Simulation summary

Crystal  Symmetry  System  Functional  Remark  Result
amorphous In-Ga-Zn oxide (In:Ga:Zn = 2:3:1)  -  O atom (bonded to 1 In, 1 Ga and 1 Zn; 3.58 Å from the defect) at an O vacancy holding two H (charge +2; as one H on metal and a hydroxyl; the missing O was bonded to 1 In and 2 Ga; nearest metals Ga at 1.8 Å, In at 2.2 Å, Ga at 2.5 Å, Ga at 3.4 Å and Ga at 3.8 Å)  LAK on r2SCAN geometries  such values missed their lab check; a learned potential made the glass  ¹⁷O quadrupole coupling constant (C_Q) 5.49 MHz
clean Nb(110)  -  ordered monolayer of the amine C8H19N (R-NH2 → RNH2*, R = octyl), 4.34 molecules per nm², 1 per cell  BEEF-vdW on rev-vdW-DF2 geometries  not checked against measurements  average reaction energy per adsorbate (uncoated surface and gas as reference, negative = favourable) -1.24 eV; bare-surface work function Φ_0 4.68 eV
monoclinic ZrO2  P21/c  vanadium (V, which isn't a vacancy) on Zr's site, charge 0, spin 1/2, about C1 symmetry, nucleus: Zr with 7 O at 2.07 to 2.28 Å, 3.31 Å from the atom with the most spin  DD-PBE0 on HSE06 geometries  hardly checked against measurements for such a metal; the isotropic part is numerically unsure by about 3 MHz; the isotropic part lacks core polarization  isotropic ⁹¹Zr HFCC -7.72 MHz
amorphous SiO2 with 4.1 OH/nm²  -  band of the antisymmetric C-H stretch of CH3 bonded to N (the highest in wavenumber of 3 such; one mode per cell) at the reacting site before the step O-H* + (O)2Hf(NEtMe)2* → (O)3Hf(NEtMe)* + HNEtMe (earlier: Hf(NEtMe)4 binds at O-H and loses NEtMe as HNEtMe, then the grafted group loses NEtMe as HNEtMe to another O-H), 1.5 nm² cell  rev-vdW-DF2  not checked against measurements; one small patch, and a learned potential made the glass  I_IR per cell (E ⊥ surface) 1.7 km/mol
product complex for the gas-phase ligand-exchange reaction PtH(CH3)(CO)2 + AlH3 → PtH2(CO)2 + AlH2(CH3)  -  singlet  ωB97M-V//ωB97X-D3(BJ)  not checked against measurements  H(298 K) − ΣH(free reactants, 298 K) -123.1 kJ mol⁻¹
In at the coincidence interface of Mo(110) with bcc Ta(110)  -  one solute atom per 0.63 nm², matched at 9:8 surface cells, rotated by 19.5°, Ta strained by 1.1% and 1.1%  r2SCAN meta-GGA  not checked against measurements; an idealized interface, with no sites tried inside the Ta; an atom of the conductor has entered the other material  solute segregation energy to the lowest-energy site from a substitutional site in bulk Mo (negative if bound) 0.00 eV
WC  P-6m2  free-standing 3.06 nm thick (11-20) film, 21 atomic layers  PBEsol on rescaled r2SCAN geometries  this method missed its lab check on elements' work functions  electron work function 4.71 eV
InAlP2 (P-4m2) with O on 6.25% of the P sites (1.4×10²¹ cm⁻³)  -  ordered alloy, periodic array of neutral dopants, at the undoped r2SCAN lattice, no spin-orbit coupling  HSE06 on r2SCAN geometries  not checked against measurements  energy of the conduction valley at 0.21 of the way from Γ to Z relative to the band edge in the undoped host 0.136 eV; change upon doping in the energy offset from the CBM of the conduction valley at fractional position 0.21 on the path from Γ to Z 0.009 eV; separation of the R conduction valley above the conduction band edge in the pristine host 0.327 eV
unpassivated (110) face of rutile-structured SnO2  -  ordered monolayer of the carboxylic acid C9H18O2 (R-COOH → RCOO* + H*, R = octyl, H* on a surface anion), 4.66 molecules per nm², 2 per cell  rev-vdW-DF2  not checked against measurements; sensitive to the slab's thickness; not every molecule is bonded to the surface; protons moved, so the layer isn't quite the equation's product  average reaction energy per adsorbate (uncoated surface and gas as reference, negative = favourable) -2.39 eV; monolayer formation energy per unit area from the uncoated surface and the gas (negative if favourable) -11.1 eV/nm²
bare monoclinic-phase HfO2 (001) substrate  -  F atom (bonded to C, and to Hf of the surface; F-C 1.48 Å, F-surface Hf 2.35 Å) of intact adsorbed hexafluorobutadiene, coverage 0.95 per nm²  r2SCAN ΔSCF on r2SCAN+rVV10 geometries  not checked against measurements; the surface is metastable, as it has a lower form; at best metastable, as a reacted form is lower; a bond of the surface opens  F 1s XPS peak shift on the binding-energy scale (zero at F bonded to C in gas-phase C4F6, with its heavy neighbor 1.31 Å away) -2.34 eV; initial-state part of the F 1s shift (relative to F bonded to C in gaseous C4F6, 1.31 Å from its heavy neighbour) -0.40 eV; final-state (screening) part of the F 1s shift (relative to F bonded to C in gaseous C4F6, 1.31 Å from its heavy neighbour) -1.94 eV
amorphous In-Ga-Zn oxide (In:Ga:Zn = 1:1:2)  -  Ga atom (bonded to 4 O; to 5 O without the defect; 2.43 Å from the defect) at an O vacancy holding two H (charge +2; as one H on metal and a hydroxyl; the missing O was bonded to 1 In, 1 Ga and 2 Zn; nearest metals Zn at 2.0 Å, Zn at 2.0 Å, In at 2.2 Å, Ga at 2.4 Å and Zn at 3.4 Å)  HSE06 on r2SCAN geometries  such values missed their lab check; a learned potential made the glass  nuclear quadrupole coupling constant C_Q of ⁷¹Ga -17.7 MHz
the reaction H2O* → OH* + H* on Ru(0001) precovered with 2.5 acac per nm²  -  1.59 nm² cell, acac: acetylacetonate  r2SCAN+rVV10//rev-vdW-DF2  the same calculation in rev-vdW-DF2 missed its lab check on clean surfaces' barriers  E_TS − E_IS, with the adsorbed reactant as initial state 1.56 eV; reverse barrier referenced to the products adsorbed separately 1.54 eV
a-SiO_x with x = 1.75 (simulation cell: Si40O70)  -  reaction Si-Si + HBr → Si-Br + H-Si of one molecule with one Si-Si bond, at one 2.37 Å bond picked for a low transition state, with the attacked Si bonded to 3 O and 1 Si, and the leaving Si to 3 O and 1 Si at angles of 107°, 110° and 112° to the bond  r2SCAN on r2SCAN+rVV10 geometries  not checked against measurements; the glass is a bond-switching model  energy of the molecular precursor state relative to the gas-phase molecule plus the empty glass 0.16 eV
Ta on Hf's site near the interface of amorphous HfO2 on amorphous SiO2  -  0.1 Å into the amorphous HfO2 from interface 2, at a site bonded to 7 O  HISS  one site in one model; a metastable level in HSE06; includes a wider rearrangement of the stack; not converged with the cell's size; the same calculation in HSE06 missed its lab check  -2/-3 CTL referenced to the VBM of amorphous HfO2 5.22 eV
Si–N bond cleavage by H3PO4 at SiF2-NH in the SiF2NH(SiH2NH)3 ring (silicon nitride cluster model) in aqueous solution  -  3 further explicit waters, etchant at 1 mol/L, a second alternative to the lowest path found, associative path  r2SCAN-D4/SMD//B3LYP-D4  this method missed its lab check; ωB97M-V's Si-N barriers are far below those from measured etch rates  overall free-energy barrier ΔG‡ (25 °C, largest climb from the reactants or any earlier minimum) 49.2 kJ mol⁻¹
bare CoSi2(111), ending in a Si-Co-Si trilayer  -  Cl atom (bonded to Ta; Cl-Ta 2.36 Å) of intact adsorbed TaCl5, coverage 0.91 per nm²  r2SCAN ΔSCF on r2SCAN+rVV10 geometries  not checked against measurements; at best metastable, as a reacted form is lower  initial-state part of the Cl 2p3/2 shift (relative to Cl bonded to Ta in gaseous TaCl5, a mean over 5 such atoms, after adding the adsorbate-free surface's work function) -0.92 eV